{"compound": "PtAg", "space_group": "P63/mmc, #194", "method": "DFT-PBE", "remark": "doubtful", "DOS within ~0.2 eV of EF [states/eV per atom]": 0.390}
{"compound": "Ta3Si5", "space_group": "P4/mmm, #123", "system": "lattice fixed to that of Ta3Ge5", "method": "MS2", "DOS within ~0.2 eV of EF [states/eV per atom]": 0.775}